Simulation summary

Calculations on Re on Al's site in wurtzite AlN (P63mc) (charge +3, spin 1/2, about Cs symmetry, nucleus: Re with 4 N at 1.85 to 1.89 Å, part of the defect and with the most spin) with PBEsol on HSE06 geometries (remark: transition-metal guests' couplings missed their lab check; the orbital term is left out, and may be large) yield an anisotropic ¹⁸⁷Re hyperfine constant b (A∥ = a + 2b) of 178 MHz.
With PBEsol on HSE06 geometries, we obtain for Re on Ga's site in wurtzite GaN (P63mc) (charge +3, spin 1/2, about Cs symmetry, nucleus: Re with 4 N at 1.86 to 1.88 Å, part of the defect and with the most spin) (remark: transition-metal guests' couplings missed their lab check; the orbital term is left out, and may be large) an anisotropic ¹⁸⁷Re hyperfine constant b (A∥ = a + 2b) of -187 MHz.